AlMgAgCl6 (space group P-31c, #163); r2SCAN; principal EFG component Vzz at the Al site: 0.016 ×10²¹ V/m²; EFG asymmetry parameter η at the Al site: 0.00; modulus of the aluminum nuclear quadrupole coupling e²Qq/h: 0.058 MHz; Al NQR frequency ν_NQR (highest line): 0.017 MHz; principal EFG component Vzz at the Cl site: -10.3 ×10²¹ V/m²; EFG asymmetry parameter η at the Cl site: 0.90
CdCu2Cl4 (space group P-42m, #111); r2SCAN; principal EFG component Vzz at the Cl site: -8.69 ×10²¹ V/m²; EFG asymmetry parameter η at the Cl site: 0.50; modulus of the chlorine nuclear quadrupole coupling e²Qq/h: 17.2 MHz; Cl NQR frequency ν_NQR (highest line): 8.93 MHz
ordered ScSe0.5S0.5 (space group P63/mmc, #194); r2SCAN; principal EFG component Vzz at the Sc site: -0.61 ×10²¹ V/m²; EFG asymmetry parameter η at the Sc site: 0.00; modulus of the scandium nuclear quadrupole coupling e²Qq/h: 3.26 MHz; Sc NQR frequency ν_NQR (highest line): 0.699 MHz; principal EFG component Vzz at the Se site: 3.82 ×10²¹ V/m²; EFG asymmetry parameter η at the Se site: 0.00
V5Ti (space group Cmmm, #65); r2SCAN; principal EFG component Vzz at the Ti site: -1.12 ×10²¹ V/m²; EFG asymmetry parameter η at the Ti site: 0.18; modulus of the titanium nuclear quadrupole coupling e²Qq/h: 6.72 MHz; Ti NQR frequency ν_NQR (highest line): 1.44 MHz
NaLaSe2O8 (space group P-1, #2); r2SCAN; principal EFG component Vzz at the Na site: 0.92 ×10²¹ V/m²; EFG asymmetry parameter η at the Na site: 0.23; modulus of the sodium nuclear quadrupole coupling e²Qq/h: 2.31 MHz; Na NQR frequency ν_NQR (highest line): 1.16 MHz; principal EFG component Vzz at the La site: 11.3 ×10²¹ V/m²; EFG asymmetry parameter η at the La site: 0.74
Pt4SrB4 (space group I4/m, #87); r2SCAN; principal EFG component Vzz at the Sr site: 3.73 ×10²¹ V/m²; EFG asymmetry parameter η at the Sr site: 0.00; modulus of the strontium nuclear quadrupole coupling e²Qq/h: 27.5 MHz; Sr NQR frequency ν_NQR (highest line): 4.59 MHz; principal EFG component Vzz at the B site: -1.10 ×10²¹ V/m²; EFG asymmetry parameter η at the B site: 0.78
TbCoSi (space group P4/nmm); r2SCAN; principal EFG component Vzz at the Co site: 3.50 ×10²¹ V/m²; EFG asymmetry parameter η at the Co site: 0.93; modulus of the cobalt nuclear quadrupole coupling e²Qq/h: 35.5 MHz; Co NQR frequency ν_NQR (highest line): 6.91 MHz; principal EFG component Vzz at the Si site: 0.60 ×10²¹ V/m²; EFG asymmetry parameter η at the Si site: 0.42
AgCs5I4 (space group I4/mmm, #139); r2SCAN+rVV10; principal EFG component Vzz at the Ag site: 0.20 ×10²¹ V/m²; EFG asymmetry parameter η at the Ag site: 0.00
C6H16Br6N4O4Re (space group P-1, #2); r2SCAN+rVV10; principal EFG component Vzz at the Re site: 1.78 ×10²¹ V/m²; EFG asymmetry parameter η at the Re site: 0.65; modulus of the rhenium nuclear quadrupole coupling e²Qq/h: 83.4 MHz; Re NQR frequency ν_NQR (highest line): 23.4 MHz
Ru3CoY2Si4 (space group P-4m2, #115); r2SCAN; principal EFG component Vzz at the Y site: -7.48 ×10²¹ V/m²; EFG asymmetry parameter η at the Y site: 0.08; principal EFG component Vzz at the Co site: -3.14 ×10²¹ V/m²; EFG asymmetry parameter η at the Co site: 0.00; modulus of the cobalt nuclear quadrupole coupling e²Qq/h: 31.9 MHz; Co NQR frequency ν_NQR (highest line): 6.84 MHz
ZrBiSi2O8 (space group I-4m2, #119); r2SCAN; principal EFG component Vzz at the Bi site: 3.43 ×10²¹ V/m²; EFG asymmetry parameter η at the Bi site: 0.00; modulus of the bismuth nuclear quadrupole coupling e²Qq/h: 35.0 MHz; Bi NQR frequency ν_NQR (highest line): 5.83 MHz; principal EFG component Vzz at the Zr site: 0.16 ×10²¹ V/m²; EFG asymmetry parameter η at the Zr site: 0.00
Bi3Pd2Ca2 (space group C2/m, #12); r2SCAN+rVV10; principal EFG component Vzz at the Ca site: 1.47 ×10²¹ V/m²; EFG asymmetry parameter η at the Ca site: 0.57; modulus of the calcium nuclear quadrupole coupling e²Qq/h: 1.45 MHz; Ca NQR frequency ν_NQR (highest line): 0.300 MHz; principal EFG component Vzz at the Pd site: 2.03 ×10²¹ V/m²; EFG asymmetry parameter η at the Pd site: 0.95
La3CuAg2 (space group Cmmm); r2SCAN; principal EFG component Vzz at the Cu site: 1.54 ×10²¹ V/m²; EFG asymmetry parameter η at the Cu site: 0.95; modulus of the copper nuclear quadrupole coupling e²Qq/h: 8.18 MHz; Cu NQR frequency ν_NQR (highest line): 4.66 MHz; principal EFG component Vzz at the Ag site: -1.06 ×10²¹ V/m²; EFG asymmetry parameter η at the Ag site: 0.19
GaNbGe (space group Cmcm, #63); r2SCAN; principal EFG component Vzz at the Nb site: -2.63 ×10²¹ V/m²; EFG asymmetry parameter η at the Nb site: 0.05; modulus of the niobium nuclear quadrupole coupling e²Qq/h: 20.3 MHz; Nb NQR frequency ν_NQR (highest line): 3.39 MHz; principal EFG component Vzz at the Ga site: -2.95 ×10²¹ V/m²; EFG asymmetry parameter η at the Ga site: 0.57
ZnMg14CuO16 (space group Pmmm, #47); r2SCAN+U; principal EFG component Vzz at the Cu site: 21.3 ×10²¹ V/m²; EFG asymmetry parameter η at the Cu site: 0.97; modulus of the copper nuclear quadrupole coupling e²Qq/h: 113 MHz; Cu NQR frequency ν_NQR (highest line): 64.8 MHz; principal EFG component Vzz at the Zn site: 3.21 ×10²¹ V/m²; EFG asymmetry parameter η at the Zn site: 0.18
Sn2Rh4Ni2B (space group I4/mmm, #139); r2SCAN; principal EFG component Vzz at the Sn site: -3.68 ×10²¹ V/m²; EFG asymmetry parameter η at the Sn site: 0.00; principal EFG component Vzz at the B site: 0.33 ×10²¹ V/m²; EFG asymmetry parameter η at the B site: 0.00; modulus of the boron nuclear quadrupole coupling e²Qq/h: 0.326 MHz; B NQR frequency ν_NQR (highest line): 0.163 MHz